First-principles data

DFT (r2SCAN) gives substitutional potassium on the gallium site in β-Ga$_{2}$O$_{3}$ (C2/m) (Ga site (6 × O, 1.94–2.07 Å), q = -2) a Bader charge on a single Ga atom at 3.3 Å from the defect centre, the lower of 2 distinct values there of 1.90 e, a q$_{Bader}$(Ga) at 3.3 Å from the defect centre (mean of 2 atoms, higher-valued of 2 distinct sets there) of 2.00 e and an average Bader charge of 2 Ga atoms 3.4 Å from the defect center of 1.91 e.
r2SCAN on HSE06 geometries predicts that Si on B's site next to Si on B's site in BN (F-43m) (charge +1, spin 1/2, about C2v symmetry, nucleus: Si with 4 N at 1.70 to 1.73 Å, part of the defect and with the most spin, mean of 2 alike) has a net spin within the atom's Voronoi cell of 0.211 electrons.
one-shot HSE06 on r2SCAN+rVV10 orbitals and geometries predicts that a free-standing (001) slab of polar orthorhombic (Pca21) ZrO$_{2}$ with 8 cation layers (c-axis polarization, per 27 Å² cell: 1 extra F⁻ on the positive side, 1 F in place of O on the negative side) (remark: not checked against measurements; rough, as the bare film leaves this phase) has an energy change relative to the clean slab per surface charge pair added, with HF uptake and H$_{2}$O release (negative if favourable) of -0.883 eV.
r2SCAN+rVV10 gives the reaction O-H* + (O)2Zr(NEtMe)2* → (O)3Zr(NEtMe)* + HNEtMe (later ligand exchange; following O-H* + Zr(NEtMe)4 → O-Zr(NEtMe)3* + HNEtMe and then O-H* + O-Zr(NEtMe)3* → (O)2Zr(NEtMe)2* + HNEtMe; the grafted Zr is bonded to two O and one OH of the surface) on hydroxylated α-Al2O3(0001), with 15.3 bridging OH per nm² (1.37 nm² cell) a highest occupied level of the slab relative to the vacuum level after the reaction and removal of any gaseous product of -4.67 eV, an E$_{LUMO}$ − E$_{vac}$ of the slab after reaction, with any gaseous byproduct removed of -0.81 eV and an outward dipole moment change Δμ per cell after the reaction step, relative to the surface before it, excluding any gas-phase product of -0.03 e Å.
DFT (PBEsol) gives zinc atoms randomly occupying tantalum lattice sites in cubic Ta (Im$\bar{3}$m) (c = 3.0/100 per lattice site) a density of 16.9 g/cc and a relative volume difference from the pristine crystal with the same number of sites (uncertain by 0.5 percentage points or more) of -0.6 %.
harmonic transition-state theory on r2SCAN+rVV10//rev-vdW-DF2 gives the reaction SiHCl3* → SiHCl2* + Cl* on Si-terminated PtSi(011) (axes b < a < c) precovered with 3.8 PF3 per nm² (1.58 nm² cell) (remark: the same calculation in rev-vdW-DF2 missed its lab check on clean surfaces' barriers; the layer has a lower arrangement that the search missed; the barrier may be too high, as the path starts above the reactants' lowest state; the layer rearranges into a higher form than its reference, and a lower one may exist; the saddle is mainly another motion than the bond's breaking; may be too fast, as any rise to the separated fragments isn't counted) a base-10 logarithm of the forward reaction rate constant in s⁻¹ at 200 °C of 5.0, a base-10 logarithm of the forward reaction rate constant in s⁻¹ at 300 °C of 6.2, a base-10 logarithm of the forward reaction rate constant in s⁻¹ at 400 °C of 7.1 and a log10 of the reactive sticking probability at 300 °C, assuming no blocking by the layer of -6.1.
BEEF-vdW on rev-vdW-DF2 geometries gives an ordered monolayer of the sulfonic acid C12H26O3S (R-SO3H → RSO3* + ½ H2, R = dodecyl) on clean Cu(100) (remark: not checked against measurements; a small difference, which magnifies errors) a differential reaction energy per molecule from 4.51 to 5.26 molecules/nm² (negative = favorable) of 0.9 eV.
harmonic transition-state theory on RPBE//rev-vdW-DF2 gives the fragmentation COOH(a) → CO(a) + OH(a) on (210)-oriented HfSi with silicon termination (axis convention b < c < a) a base-10 logarithm of the forward reaction rate constant in s⁻¹ at 200 °C of 11.3, a base-10 logarithm of the forward reaction rate constant in s⁻¹ at 300 °C of 11.7, a base-10 logarithm of the forward reaction rate constant in s⁻¹ at 400 °C of 11.9 and a lg(k$_{rev}$/s⁻¹) at 300 °C, site-normalised, unit coverages of -0.7.
r2SCAN with half a core hole predicts that an O atom (neighbours Zn at 1.95 Å (which has 4 O), Zn at 2.07 Å (4 O), In at 2.18 Å (5 O), In at 2.22 Å (5 O)) in amorphous InGaZnO_x (In/Ga/Zn molar ratio 3/1/2) (melt-quench model no. 6, without defects, 1 eV smearing, energy calibration from the experimental ZnO peak position) (remark: such values missed their lab check; a learned potential made the glass) has an O K-edge onset energy (σ = 0.25 Mb) of 531.36 eV, a centroid energy of the O K-edge absorption spectrum between 528 and 548 eV of 538.51 eV, an O K-edge XANES peak energy (peak 1 of 4) of 533.2 eV, an energy position of oxygen K-edge XANES peak 2 of 4 of 535.6 eV, an E$_{peak}$ (O K-edge absorption, peak 3 of 4) of 539.2 eV and an O K-edge XANES peak energy (peak 4 of 4) of 545.8 eV.
ωB97M-V/SMD//B3LYP-D4 predicts that the conversion of HF and GeH(GeH$_{3}$)(SiH$_{3}$)$_{2}$ to GeF(GeH$_{3}$)(SiH$_{3}$)$_{2}$ and H$_{2}$ in an aqueous medium (solutes in molecular (undissociated) form, 1 M in pure water, implicit solvation only) (remark: checked against only a few measurements; the continuum hydrates HF too weakly) has a Gibbs free energy of reaction at 25 °C of -18.3 kJ/mol and a reaction electronic energy of -12.4 kJ/mol.
HSE06 on r2SCAN geometries predicts that an O atom (bonded to 1 In and 2 Ga at 1.82 to 2.20 Å) in amorphous In-Ga-Zn oxide (In:Ga:Zn = 4:1:1) (defect-free, quenched sample 6) (remark: such values missed their lab check; a learned potential made the glass) has a ¹⁷O quadrupole coupling C_Q (eQV_zz/h) of 6.04 MHz.
DFT (PBEsol) predicts that monoclinic (P21/c) Hf0.5Zr0.5O2 with Ba on 6.25% of the cation sites and compensating vacancies on 3.12% of the O sites (clamped to the polar phase's (111) plane at 0% biaxial strain, in its own lowest orientation, one quasi-random Hf15Zr15Ba2O62 cell) (remark: not checked against measurements) has a shortest lattice parameter of the pseudocubic cell of 5.132 Å, an intermediate pseudocubic lattice parameter of 5.164 Å and a largest pseudocubic lattice parameter of 5.435 Å.
hybrid DFT (HSE06) predicts that interstitial O in amorphous InGaZnO4 of low density (5.53 g/cm³) (at a site where it rests at charge 0 as a peroxide ion, with O bonded to Ga at 1.87 Å, Zn at 1.95 Å, and O bonded to Zn at 1.96 Å, Zn at 2.19 Å, Fermi level at the conduction band minimum, against ½O2) (remark: a learned potential made the glass; not checked against measurements, and a related check on crystals missed; one site in one model) has an E^f (q = -2) of -2.00 eV.
DFT (r2SCAN) predicts that an O atom (bonded to 1 Ga and 3 Zn; to 4 Zn without the defect; 1.74 Å from the defect) at an O vacancy (charge +2; the missing O was bonded to 2 Ga and 1 Zn; nearest metals Ga at 1.4 Å, Zn at 2.2 Å, Ga at 2.5 Å, Zn at 2.7 Å and Zn at 2.8 Å) in amorphous InGaZnO_x (In/Ga/Zn molar ratio 2/1/3) (remark: not checked against measurements; a learned potential made the glass; includes a lasting rearrangement of the glass; without the cell's charged background, about 0.2 eV higher per unit of positive charge; with the core hole its sign may differ) has an O 1s XPS binding energy shift (initial-state approximation) referenced to the mean of all O sites in the defect-free film of 0.33 eV and a change in the atom's initial-state O 1s binding energy on introducing the defect of 0.46 eV.
optB86b-vdW predicts that AlSe/PtSe$_{2}$ bilayer with AlSe in the GaSe structure on top, parallel, AbC AbbA stacking (stacking sequence read from the bottom up, capital letters denote anions, lattice-matched by strain) (remark: not checked against measurements) has an electrostatic potential step Δφ across the slab (vacuum above minus below) of 271.0 mV, an interlayer C-mode frequency (rigid-layer approximation) of 16.3 cm^-1 and a layer-breathing phonon frequency with the layers treated as rigid of 25.7 cm^-1.
harmonic transition-state theory on optB88-vdW//rev-vdW-DF2 gives the dissociation of adsorbed HfHNF into adsorbed HfHF and N on Hf/N-terminated HfN(100) (remark: the same calculation in rev-vdW-DF2 missed its lab check on barriers) a base-10 logarithm of the forward reaction rate constant in s⁻¹ at 200 °C of -19.4, a base-10 logarithm of the forward reaction rate constant in s⁻¹ at 300 °C of -13.8, a base-10 logarithm of the forward reaction rate constant in s⁻¹ at 400 °C of -9.8 and a lg(k$_{rev}$/s⁻¹) at 300 °C, site-normalised, unit coverages of 7.4.
hybrid DFT (HSE06) gives substitutional vanadium on the silicon site paired with a silicon-on-carbon antisite in 4H-SiC (P6$_{3}$mc) (4H polytype, charge +2, spin 1/2, on the hexagonal site of C and the hexagonal site of Si, about Cs symmetry, nucleus: C with 4 Si at 1.89 to 1.95 Å and 1 V at 2.14 Å, 2.14 Å from the atom with the most spin, mean of 2 alike) a ¹³C Fermi contact term a of -5.26 MHz, a ¹³C anisotropic hyperfine parameter b (A∥ = a + 2b) of 2.96 MHz, a net spin within the atom's Voronoi cell of 0.032 electrons and an integrated p spin density inside the atomic PAW sphere of 0.011 electrons.
hybrid DFT (HSE06) predicts that substitutional zinc on the gallium site paired with substitutional magnesium on the gallium site in wurtzite GaN (charge 0, spin 1, about Cs symmetry, nucleus: N with 3 Ga at 1.92 to 1.94 Å and 1 Zn at 2.01 Å, 3.22 Å from the atom with the most spin, mean of 2 alike) (remark: probably depends on the cell's size) has a ¹⁴N principal hyperfine coupling constant (smallest in magnitude) of -0.48 MHz, a principal component of A(¹⁴N) with the second-largest magnitude of 0.89 MHz, a ¹⁴N HFC tensor principal value of greatest magnitude of 10.0 MHz and a core spin-polarisation contribution to the ¹⁴N Fermi contact term of -4.01 MHz.
PBE0-D3(BJ)//ωB97X-D3(BJ) gives the gas-phase dissociative ionization e⁻ + Ta(NtBu)(NMe2)2 → Ta(NtBu)(NMe2) + NMe2⁺ (rearranged) + 2 e⁻ (remark: not checked against measurements) a 0 K thermochemical threshold energy of 9.82 eV.
DFT (r2SCAN) gives Ga on Ti's site in amorphous Ti35Al15N50 (mean over sites) (remark: not checked against measurements; a learned potential made the glass; some hops don't start from their lowest state; only 1 site gave a value; sites were chosen for an easy hop of the host's atom) a solute–vacancy binding energy for an adjacent Ti vacancy (positive = attraction) of 0.14 eV and a ΔE$_{a}$ vs Ti self-diffusion, vacancy hop (barrier difference − binding) of -0.50 eV.
DFT (r2SCAN) predicts that the bound O–vacancy pair, with the vacancy on the C site, in hexagonal Ti$_{3}$SiC$_{2}$ (P6$_{3}$/mmc) (oxygen with 6 Ti in its first coordination shell) (remark: rough, from a coarse k-mesh) has an Ω$_{rel}$ of -2.4 Å³.
r2SCAN+rVV10 gives Ga,F-codoped t-Hf$_{0.5}$Zr$_{0.5}$O$_{2}$ (P42/nmc) with 3.12% Ga on the cation sublattice and 1.56% F on the anion sublattice (stress-free, Zr$_{16}$Hf$_{15}$GaO$_{63}$F SQS supercell, one configuration) (remark: not checked against measurements) a mean optical dielectric constant of 4.87.
DFT-LDA gives Hf$_{0.5}$Zr$_{0.5}$O$_{2}$:Lu (6.25 cat%) in the monoclinic P21/c phase with compensating V_O on 1.56% of sites (in-plane lattice fixed to the polar phase's (001) plane at 0% biaxial strain, most stable orientation of this phase, one Hf$_{15}$Zr$_{15}$Lu$_{2}$O$_{63}$ special quasirandom structure) (remark: not checked against measurements) an energy relative to the polar o-phase (Pca2_1) film of -31.6 meV per formula unit.
PBEsol + Boltzmann transport predicts that orthorhombic CaNiIn$_{4}$ (Cmcm) (remark: the same calculation in r2SCAN missed its lab check) has a phonon-limited electrical resistivity along a at 673 K of 21.8 μΩ cm, a phonon-limited electrical resistivity along b at 673 K of 45.8 μΩ cm, a ρ$_{ph}$ along the c axis at 673 K of 33.3 μΩ cm and a direction-averaged phonon-limited resistivity at 673 K of 30.7 μΩ cm.